When the etch step *Ga + *NH2 + HF(g) + H2O(g) → *Ga-F + H2O(g) + NH3(g) (HF turning NH2 into NH3, with H2O as the proton's relay) on GaN(0001), with NH2 on three in four of the top Ga atoms and NH3 on the rest (1.05 nm² cell) is calculated with rev-vdW-DF2//r2SCAN+rVV10 (remark: not checked against measurements; includes a rearrangement after desorption; the polar slab has an unscreened field), the combined desorption energy of the two gas-phase products is -1.27 eV.